Calculated properties

PBEsol ΔSCF on r2SCAN+rVV10 geometries run on hydroxylated m-ZrO2(-111) at a bridging OH coverage of 4.5 nm⁻², C atom (bonded to 3 H and C; one of 2 alike) of intact adsorbed AlMe2(OiPr), adsorbed at an areal density of 0.75/nm² (remark: not checked against measurements; a bond of the surface opens) finished: C 1s XPS chemical shift vs. C bonded to 3 H and one C in gaseous Me2Al(OiPr) = -1.05 eV
PBEsol on rescaled r2SCAN geometries run on one additional Cl atom incorporated in an amorphous Ir45Ta55 matrix, one supercell, lowest-energy site, Ta at 2.41, 2.43, 2.44, 2.55 and 2.67 Å, without ZPE (remark: not checked against measurements; a site's energy may be too low, if the glass itself settled; a most stable site has a host atom moved to another place, and a lower one may have been missed; a learned potential made the glass) finished: solution energy Es per dissolved atom at the energetically preferred site, from Cl2 gas = 0.69 eV
PBEsol on HSE06 geometries run on monoclinic HfO2, N-on-O substitution paired with a Sn-on-Hf substitution (N_O–Sn_Hf), q = +2, S = 1/2, 3-fold coordinated O site with a mean Hf–O distance of 2.08 Å, approximate C1 symmetry finished: total spin population on the Hf atoms = 0.02 electrons, total spin population on the N atoms = 0.70 electrons, total spin population on the O atoms = 0.28 electrons, total spin population on the Sn atoms = 0.00 electrons
rev-vdW-DF2 run on reaction MoI4* + Si* → MoI3* + SiI* on Si-terminated tetragonal MoSi2(112) precovered with 16.9 Si per nm², cell cross-section 1.24 nm^2 (remark: this method missed its lab check on clean surfaces' barriers; the layer has a lower arrangement that the search missed; the barrier may be too high, as the path starts above the reactants' lowest state; the surface itself rearranges; the layer rearranges into a lower form than its reference; the clean surface's value is doubtful) finished: transition-state destabilization relative to the clean surface, both energies referenced to the gas (positive = less stable) = 0.26 eV
LAK on r2SCAN geometries run on amorphous phase of In-Ga-Zn-O with 1:2:1 cation stoichiometry, O atom (bonded to 1 In and 2 Ga; 3.09 Å from the defect) at an O vacancy (charge +2; the missing O was bonded to 2 In, 1 Ga and 1 Zn; nearest metals Ga at 2.1 Å, In at 2.3 Å, Zn at 2.6 Å, In at 3.1 Å and Zn at 3.3 Å) (remark: such values missed their lab check; a learned potential made the glass) finished: ¹⁷O quadrupolar coupling constant C_Q = 4.18 MHz
r2SCAN+rVV10 run on bare Rh(111), gain peak (mostly the antisymmetric C-H stretch of CH3 bonded to Si; the lower in wavenumber of 2 such) in the infrared difference spectrum (after less before, reacting groups only, field normal to the surface, 20 cm-1 line width) of the step SiMe3(NMe2) → SiMe3* + NMe2*, 1.0 nm² cell (remark: such values missed their lab check in r2SCAN+rVV10; the product may have lower forms) finished: ν̃_harm = 3033 cm^-1
r2SCAN+rVV10 run on p(2×2) asymmetric-dimer phase of bare Ge(100), band of the antisymmetric deformation of CH3 bonded to N (mixed with the antisymmetric deformation of CH3 bonded to C; scissor of CH2 bonded to C and N; 7 modes per cell) at the reacting site after the step Hf(NEtMe)4 → Hf(NEtMe)3* + NEtMe*, supercell cross-section 1.3 nm² (remark: the product may have lower forms) finished: intensity-weighted centroid of the harmonic frequencies = 1472 cm^-1, harmonic frequency of the deuterated isotopologue (D replacing H) = 1058 cm^-1
ωB97M-V/SMD//B3LYP-D4 run on aqueous Ti-O scission with H3PO4 as the etching species (Ti(OH)3-OTi(OH)3 cluster for TiO2), no additional explicit H2O molecules, 1 mol/L etchant, path in which the incoming group first binds to the metal (remark: this method missed its lab check; the change with temperature is unreliable; the metal has fewer neighbors than in many solids, so may react far more easily than its film; the metal may hold too few waters; ωB97M-V's barriers on metals are below measured ones; forms with a further bridge, which can be much lower, were left out) finished: free energy of activation ΔG_act (80 °C, max. rise from reactants or any prior minimum) = 59.8 kJ mol⁻¹, log10 of the reaction rate per bond in 1/s from the Eyring equation at 80 °C with 1 M etchant = 4.0, free energy of activation ΔG_act (160 °C, max. rise from reactants or any prior minimum) = 61.9 kJ mol⁻¹, log10 of the reaction rate per bond in 1/s from the Eyring equation at 160 °C with 1 M etchant = 5.5
rev-vdW-DF2 run on Ru(EtCp) adsorbed on Al/Ru-terminated RuAl(110) (remark: this method missed its lab check) finished: formation energy relative to Ru(s), CH4(g) and H2(g) = 5.79 eV
r2SCAN-D4/SMD//B3LYP-D4 run on aqueous cleavage of the Si-O bond of Si-OH at a bridgehead of the cage Si(OSiH2O)3SiH (a cluster model of SiO2) by H3PO4, 3 extra explicit H2O, [etchant] = 1 M, associative pathway (remark: this method missed its lab check) finished: free energy of activation ΔG_act (25 °C, max. rise from reactants or any prior minimum) = 62.6 kJ mol⁻¹, log10 of the reaction rate per bond in 1/s from the Eyring equation at 25 °C with 1 M etchant = 1.8
HISS run on hexagonal La2O3 in P-3m1, C on O's site, net spin 1 μB at charge +1 and 2 μB at charge 0, in a metastable form at charge 0 (remark: one charge is never the lowest (negative U); from an extrapolated curve; such barriers missed their lab check, and real ones can be far lower) finished: electron capture barrier Eb (classical, CCD, initial charge state q = +1) = 0.02 eV, Marcus barrier height for electron trapping at the defect with charge +1 = 0.02 eV
r²SCAN run on C in Fd-3m, Ag on C's site, net spin 1 μB at charge +2 and 2 μB at charge +1 (remark: the spin is unsure) finished: mass-weighted lattice relaxation ΔQ between the +2 and +1 charge states = 1.11 amu^½ Å, maximum atomic displacement between charge states +2 and +1 = 0.09 Å
r²SCAN run on non-crystalline In-Zn oxide of metal composition In:Zn = 2:1, 12 O atoms (those within 4 Å of the defect) at an O vacancy (charge +2; the missing O was bonded to 3 In; nearest metals In at 2.0 Å, In at 2.3 Å, Zn at 3.3 Å, In at 3.3 Å and In at 3.6 Å) (remark: not checked against measurements; a learned potential made the glass; the structure isn't a minimum in HSE06; includes a lasting rearrangement of the glass; without the cell's charged background, about 0.2 eV higher per unit of positive charge) finished: average defect-induced change in the initial-state O 1s binding energy of the same atoms = -0.10 eV
DD-PBE0 on HSE06 geometries run on β-Ga2O3 in C2/m, Bi on Ga's site, charge +1, spin 1/2, on the Ga site with 6 O at a mean 2.00 Å, about Cs symmetry, nucleus: Ga with 6 O at 1.91 to 2.12 Å, 3.16 Å from the atom with the most spin, mean of 2 alike (remark: the isotropic part lacks core polarization) finished: isotropic hf interaction constant a of ⁶⁹Ga = -13.6 MHz, dipolar hyperfine coupling T(⁶⁹Ga) (A∥ = A_iso + 2T) = 0.28 MHz
rev-vdW-DF2 run on solid Hf(C8H14NO2)2(NEt2)2 (C8H14NO2 has SMILES COCCN=C(C)C=C(C)[O-]), molecular crystal, SG P21/c, 4 f.u./primitive cell, hypothetical packing modeled on the Zr analog finished: average Hf–O bond length = 2.064 Å, average Hf–N bond length = 2.222 Å, smallest intermolecular H–H separation = 2.20 Å, shortest non-bonded C...H distance between molecules = 2.78 Å, shortest non-bonded O...H distance between molecules = 2.70 Å
GGA-PBEsol run on clean Ir(111), band of the C-H stretch of CH3 bonded to N (mixed with the antisymmetric C-H stretch of CH3 bonded to N; the higher in wavenumber of 2 such; 3 modes per cell) at the reacting site after the step Ti(NMe2)4 → Ti(NMe2)3* + NMe2*, supercell cross-section 1.0 nm² (remark: such values missed their lab check in r2SCAN+rVV10; the product may have lower forms) finished: intensity-weighted centroid of the harmonic frequencies = 2919 cm^-1
HSE06 ΔSCF on r2SCAN geometries run on amorphous In-Ga oxide (In:Ga = 1:5), In atom (with a share of the trapped electrons; neighbours O at 2.12, 2.14, 2.17 and 2.29 Å; nearest metal Ga at 2.66 Å; 1.8 Å from the defect) at an O vacancy (charge 0; the missing O was bonded to 1 In and 2 Ga; nearest metals Ga at 1.5 Å, In at 1.8 Å, Ga at 2.3 Å, Ga at 3.2 Å and Ga at 3.4 Å) (remark: not checked against measurements; a learned potential made the glass) finished: ΔEB(In 3d) with respect to the pristine-film In average = -0.23 eV
HSE06 ΔSCF on r2SCAN geometries run on amorphous phase of In-Ga-Zn-O with 2:1:1 cation stoichiometry, Zn atom (neighbours O at 1.90, 1.97 and 2.02 Å; H at 1.64 Å; nearest metal Zn at 2.72 Å; 1.64 Å from the defect) at an O vacancy with one H 2.3 Å away (charge -1; as H on metal; the missing O was bonded to 1 In, 1 Ga and 1 Zn; the metals nearest to the vacant site are Ga at 1.6 Å, In at 1.8 Å, Zn at 2.6 Å, Zn at 2.9 Å and Ga at 3.4 Å) (remark: not checked against measurements; a learned potential made the glass; metals trap two of the electrons, and in HSE06 such forms are almost never as stable as charge +1; without the cell's charged background, about 0.2 eV higher per unit of positive charge) finished: ΔEB(Zn 2p) with respect to the pristine-film Zn average = -0.53 eV
RPBE run on regular Hf–O bond near the HfO2/GaAs(110) interface, 1.8 Å into the amorphous HfO2 from interface 1, the upper (110) face of GaAs against HfO2, total charge 0, reaction: Hf-O + H2 → Hf-H + H-O (remark: one path at one site in one model; the products have a lower arrangement; not checked against measurements) finished: ETS − EFS = 0.23 eV
r2SCAN-D4//ωB97X-D3(BJ) run on gas-phase ligand exchange between WOF4 and SiCl4 to form WOClF3 and SiCl3F (remark: not checked against measurements; part of the path wasn't followed, so the barrier may be higher) finished: 298 K enthalpy of the transition structure on the singlet PES relative to infinitely separated reactants = 70.9 kJ mol⁻¹
rev-vdW-DF2 run on bare α-quartz SiO2(0001), closed by siloxane bridges, band of the umbrella of CH3 bonded to N (mixed with the antisymmetric deformation of CH3 bonded to N; 2 modes per cell) at the reacting site after the step SiMe3(NMe2) → SiMe3* + NMe2*, 1.4 nm² cell (remark: not checked against measurements; the product may have lower forms) finished: infrared intensity per cell for polarization perpendicular to the surface = 0.6 km/mol
r2SCAN-D4/SMD//B3LYP-D4 run on the aqueous cleavage of the Ge-Si bond of Ge(OH)2-Si on an edge of a ten-atom cage cut from silicon and capped with H, as on a (100) face, with Si elsewhere (a cluster model of SiGe) by HF2⁻, 3 further explicit waters, etchant at 1 mol/L, associative path (remark: this method missed its lab check; ωB97M-V's barriers for Ge and SiGe are far above those from measured etch rates) finished: free energy of activation ΔG_act (25 °C, max. rise from reactants or any prior minimum) = 98.9 kJ mol⁻¹, log10 of the reaction rate per bond in 1/s from the Eyring equation at 25 °C with 1 M etchant = -4.5
r²SCAN run on GaAlAs2 in the P-4m2 structure with 6.25% substitution of Ga by Cd (6.8×10²⁰ cm⁻³), ordered-alloy model without spin-orbit coupling, periodic arrangement of neutral dopant atoms, undoped bulk r2SCAN cell dimensions (remark: not checked against measurements) finished: Ev(doped) − Ev(undoped) for the lowest sublevel of the split edge = -0.557 eV, weight of the lowest split VBM level in the spectral function = 7 %, doping-induced shift of the second-lowest sublevel of the split valence band edge = 0.107 eV, spectral weight w of the second-lowest-lying state split from the VB edge = 92 %
PBEsol ΔSCF on r2SCAN+rVV10 geometries run on hydroxylated wurtzite ZnO(0001), with 5.6 bridging OH per nm², surface O atom (bonded to H and Zn, and to Cl of the adsorbate; donating an H bond to O; 0.5 Å above the adsorbate-free surface's top heavy atom) beside intact adsorbed ClF3, coverage 0.92 per nm² (remark: its lab check passed, but had no case like this; the slab has an unscreened polarization field; partly dissociated, with a bond stretched by over 18%; the slab's own field lowers the top's lines by roughly 0.2 eV against the substrate's; at best metastable, as a reacted form is lower; a bond of the surface opens) finished: O 1s binding energy (referenced to the vacuum level of the adsorbate-free surface, calibrated to one measured line) = 535.33 eV, O 1s chemical shift referenced to the substrate's own O 1s line = 1.81 eV
HSE run on corundum (Al2O3), Ge-on-Al substitution paired with a Si-on-Al substitution (Ge_Al–Si_Al), most favourable atomic arrangement for each defect charge (remark: not checked against measurements) finished: relaxation volume ΔV_rel of the -2 charge state, Fermi energy at the valence band edge = 24.0 Å^3, defect relaxation volume in charge state -2 at EF = E_CBM = 7.6 Å^3, dΔE_f/dε for (001) in-plane biaxial strain (positive in tension), q = -2, εF = 0 at the VBM = -833 meV/%, strain derivative of the defect formation energy under uniaxial tension along [100], charge state -2, Fermi level at the VBM = -292 meV/%
GGA-PBEsol run on single Mn atom adsorbed at an A-type, square-microfaceted step of Zn(0001) (remark: the adatom is metastable, as it's lower once it enters or rearranges the surface) finished: energy change on moving from the terrace to the foot of the step = -0.926 eV
r2SCAN+rVV10//rev-vdW-DF2 run on layer of adsorbed C2H5 on aluminum-terminated Ni2Al3 (10-11), cell cross-section 1.21 nm^2 (remark: not checked against measurements) finished: average formation energy per adsorbed species at 6.6 per square nanometre, relative to CH4 and H2 in the gas phase = 1.02 eV, average formation energy per adsorbed species at 8.3 per square nanometre, relative to CH4 and H2 in the gas phase = 1.24 eV
LAK on r2SCAN geometries run on R3m InGaZnO4 with Nb substituted for 4% of the Ga atoms (4.9×10²⁰ cm⁻³), crystalline, separate Ga and Zn layers, periodic dopants (q = 0, site sym. m), undoped r2SCAN cell, w/o SOC (remark: not checked against measurements) finished: EF − E_CBM of the pure host at equal electron concentration with a homogeneous compensating background charge = 1.109 eV
r²SCAN run on tetragonal SrTiO3, Os-on-Ti substitution (Os_Ti), total magnetic moment 1 μB for q = -1 and 0 μB for q = -2 (remark: depends on the cell's size; may include a distortion of the host itself) finished: mass-weighted lattice relaxation ΔQ between the -1 and -2 charge states = 0.85 amu^½ Å, maximum atomic displacement between charge states -1 and -2 = 0.03 Å
r2SCAN+rVV10 with HSE06 band edges run on α-MoO3, interstitial Ar (Ar_i), under the most favourable growth conditions for the dopant, Δμ_Ar = 0 eV relative to the elemental phase (remark: a lower state may be missing; not converged with the cell's size; not checked against measurements) finished: energy of formation for net charge +2 with the electron chemical potential at the VBM = 0.48 eV, energy of formation for net charge +1 with the electron chemical potential at the VBM = 2.34 eV, energy of formation for net charge 0 with the electron chemical potential at the VBM = 3.45 eV, E_form (EF at midgap) = 3.45 eV
rev-vdW-DF2 run on Re_4 on clean β-Si3N4(0001), no chemical reaction with the support (remark: the same calculation in r2SCAN+rVV10 missed its lab check; the surface is metastable, as it has a lower form; the flat form isn't level) finished: relative energy of the upright or heaped isomer with respect to the flat-lying isomer = -1.23 eV
PBEsol ΔSCF on HSE06 geometries run on Si3N4 on polar-face Al0.25Ga0.75N, Ga atom (bonded to 4 N at 1.84 to 1.97 Å; 1.8 Å from the defect's centre; 1.5 Å into the Al0.25Ga0.75N from the interface at the N face (000-1) of Al0.25Ga0.75N) at an N dangling bond (backed by three Ga) (charge -1; 1.0 Å into the Al0.25Ga0.75N from the interface at the N face (000-1) of Al0.25Ga0.75N) in a stack (remark: atoms' shifts narrowly missed their lab check; one small model of the interface) finished: Ga 2p binding energy minus its average over interior sites of the Al0.25Ga0.75N without the defect = -0.51 eV, gallium 2p chemical shift excluding final-state screening, referred to the average photoemission line inside the Al0.25Ga0.75N without the defect = -0.59 eV, final-state contribution to the Ga 2p binding-energy shift relative to the mean line inside defect-free Al0.25Ga0.75N = 0.08 eV